- C1 N1 P2 Ti4(11-20) surface (space group P-3m1, #164), 7.8 Å thick: HSEsol work function φ 4.13 eV
- Lu2 Pt1(010) surface (space group Pnma, #62), 6.9 Å thick: r²SCAN+SOC density of electronic states g(E) within roughly 0.4 eV on either side of the Fermi level 0.963 states/eV per atom
- Al1 Ba1 Ga3(100) surface (space group I4mm, #107), 6.8 Å thick: DFT (r2SCAN) work function φ 3.63 eV
- Ca1 Mg1 Pd2 Si2 (space group P-3m1, #164), substitutional gold impurity at the palladium site (AuPd), substitution level 1/18: DFT (PBEsol) density of electronic states g(E) within roughly 0.4 eV on either side of the Fermi level 0.417 states/eV per atom